At the harmonic transition-state theory on optB88-vdW//rev-vdW-DF2 level, the reaction SiCl(CH3)2* → Si(CH3)2* + Cl* on Ni(111) (remark: the same calculation in rev-vdW-DF2 missed its lab check on barriers) shows a log10 of the forward rate constant in s⁻¹ (200 °C) of 11.7, a log10 of the forward rate constant in s⁻¹ (300 °C) of 11.9, a log10 of the forward rate constant in s⁻¹ (400 °C) of 11.9 and a log10 of the backward rate constant in s⁻¹ (300 °C, per site at unit coverages) of 8.6.
At the HSE06 on r²SCAN geometries level, a Ga atom (bonded to 4 O; 3.64 Å from the defect) at an O vacancy (charge +2; the missing O was bonded to 2 Ga and 1 Zn; nearest metals Zn at 1.7 Å, Ga at 2.6 Å, Ga at 2.8 Å, Ga at 3.6 Å and Ga at 3.7 Å) in low-density amorphous InGaZnO4 (5.24 g/cm³) (remark: such values missed their lab check; a learned potential made the glass; includes a lasting rearrangement of the glass) shows a quadrupole coupling C_Q of ⁷¹Ga of -18.8 MHz.
According to HSE06 on r²SCAN geometries, an O atom (bonded to 2 In and 2 Zn; 3.19 Å from the defect) at an O vacancy (charge +2; the missing O was bonded to 2 In and 2 Zn; nearest metals In at 2.2 Å, Zn at 2.3 Å, Zn at 2.4 Å, In at 2.6 Å and Zn at 3.4 Å) in amorphous In-Zn oxide (In:Zn = 1:2) (remark: such values missed their lab check; a learned potential made the glass; includes a lasting rearrangement of the glass) has a quadrupole coupling C_Q of ¹⁷O of 2.05 MHz.
At the LAK on r²SCAN geometries level, an O atom (bonded to 1 Ga and 3 Zn; 3.53 Å from the defect) at an O vacancy holding two H (charge +2; as one H on metal and a hydroxyl; the missing O was bonded to 1 Ga and 3 Zn; nearest metals Ga at 1.7 Å, Zn at 2.0 Å, Zn at 2.1 Å, Zn at 2.4 Å and Ga at 3.3 Å) in amorphous phase of In-Ga-Zn-O with 1:3:6 cation stoichiometry (remark: such values missed their lab check; a learned potential made the glass; includes a lasting rearrangement of the glass) shows a quadrupole coupling C_Q of ¹⁷O of 1.95 MHz.
At the B3LYP-D4/C-PCM level, the aqueous cleavage of the Si-C bond of Si(OH)3-CH2Cl (a cluster model of a low-k film, as made or after a plasma) by OH⁻ (3 further explicit waters, etchant at 1 mol/L, associative path) (remark: this method missed its lab check) shows a Gibbs energy rise at 25 °C (between the two points that set ωB97M-V's barrier) of 118.4 kJ/mol.
At the HSE06//r²SCAN+rVV10 level, the removal of one surface atom as HfBr4(g) on hydroxylated m-HfO2(001) (7.6 bridging OH nm⁻²) after exchange of 5.7 OH nm⁻² for Br (1.05 nm² cell) (remark: not checked against measurements; an upper bound) shows a removal energy (at the easiest site found, with any ligands taken from the surface) of 2.31 eV.
According to r²SCAN molecular dynamics, one impact of a neutral 25 eV Ar atom on clean (110) surface of molybdenum (incident along the normal, on a line that passes 1.56 Å from Mo at the top and 1.68 Å from Mo at the top, slab at 0 K, at the moment of the greatest force on the projectile) (remark: one trajectory, not a mean) has a force on the projectile of 21.6 eV/Å, a distance from the projectile to the nearest Mo atom of 1.80 Å, a depth of the projectile (below the host's highest atom, negative above it) of -0.70 Å and a kinetic energy of the projectile of 9.37 eV.
According to rev-vdW-DF2, the elementary step N2O* → NO* + N* on EtCp-covered Ru(0001) (1.9 EtCp nm⁻²) (1.59 nm² cell) (remark: this method missed its lab check on clean surfaces' barriers) has an activation barrier from the adsorbed reactant of 0.15 eV, a reverse activation barrier from the separately adsorbed products of 2.04 eV and an energy of the transition state relative to the gas-phase reactant of -1.44 eV.
According to r²SCAN on r²SCAN+rVV10 geometries, a C atom (in C2H6Al; bonded to 3 H and Al; one of 2 alike) of the adsorbed product of the step O-SiMe3* + AlMe3 → O-AlMe2* + SiMe4 (earlier: SiMe3(NMe2) binds at O-H and loses NMe2 as HNMe2) on α-cristobalite SiO2(101) with 4.9 single silanols per nm² (coverage 0.61 per nm²) (remark: the product may have lower forms) has a Bader charge of C (ground state) of -0.71 e, a Bader charge of C (with the core hole, counting its charge) of -1.35 e, an adsorbate's gain of Bader electrons with the core hole (which overstates the charge transfer) of 0.09 and a range of the initial-state C 1s shifts over the like atoms (highest less lowest) of 0.05 eV.
According to HSE06 on r²SCAN+rVV10 geometries, calcium-doped Hf0.5Zr0.5O2 in the polar Pca2_1 phase, Ca on 3.12% of cation sites with compensating V_O on 1.56% of O sites ((001) film at +2% biaxial strain, one quasi-random Zr16Hf15CaO63 cell, uniform polarization reversal with oxygen crossing the cation planes, through Pbcm) has a calculated band gap (at the transition state) of 4.6 eV.
At the r²SCAN ΔSCF level, a Ta atom (bonded to 4 N at 2.13 to 2.33 Å and 1 Ta at 3.09 Å; 2.2 Å into the electrode from the electrode's outer plane) in a stack of monoclinic HfO2(001) between TaN(001) electrodes (remark: atoms' shifts narrowly missed their lab check; one small model of the interface; the stack has a lower, rebuilt form) shows a difference of the Ta 4f binding energy from that of gaseous TaF5 (the solid's counted from the Fermi level, and the gas's from the vacuum level) of -12.37 eV and a core-level Ta 4f binding-energy shift (relative to the mean line inside the electrode) of -0.42 eV.
At the hybrid DFT (HSE06) level, interstitial H near the interface of Si3N4 on the polar faces of Al0.25Ga0.75N (5.4 Å into the amorphous Si3N4 from interface 2, the N face, (000-1), of Al0.25Ga0.75N against Si3N4, bonded to 1 N at charge +1, bonded to 1 Si at charge -1) (remark: one site in one model; one charge is only metastable; includes a wider rearrangement of the stack; not converged with the cell's size; this method missed its lab check) shows a transition level above valence band of Al0.25Ga0.75N (+1/0) of 4.54 eV, a transition level below conduction band of Al0.25Ga0.75N (+1/0) of -0.82 eV, a transition level above valence band of amorphous Si3N4 (+1/0) of 3.84 eV and a transition level below conduction band of amorphous Si3N4 (+1/0) of 0.60 eV.
At the CCSD(T)//ωB97X-D3(BJ) level, the gas-phase dissociation BH2(SMe) → BH2 + SMe (remark: not checked against measurements) shows a bond dissociation energy at 0 K of 4.75 eV.
At the PBEsol on HSE06 geometries level, Au_Si in elemental silicon-I (charge +1, spin 1, about Cs symmetry, nucleus: Si with 4 Si at 2.34 to 2.36 Å, 3.88 Å from the atom with the most spin, mean of 2 alike) (remark: the ground state is unsure) shows a net spin on the atom (in its Voronoi cell) of 0.037 electrons.
According to ωB97M-V//ωB97X-D3(BJ), gaseous Cu(OiPr) (name: isopropoxocopper) has a O 2p share of the orbital emptied by vertical ionization of 70 %, a Cu 3d share of the orbital emptied by vertical ionization of 12 %, a C 2p share of the orbital emptied by vertical ionization of 11 % and a root-mean-square radius of the orbital emptied by vertical ionization of 1.4 Å.
At the r²SCAN with semicore states level, an O atom (bonded to 2 In, 1 Ga and 1 Zn at 1.84 to 2.29 Å) in amorphous phase of In-Ga-Zn-O with 3:1:2 cation stoichiometry (defect-free, quenched sample 1) (remark: such values missed their lab check; a learned potential made the glass) shows a quadrupole coupling C_Q of ¹⁷O of -2.86 MHz.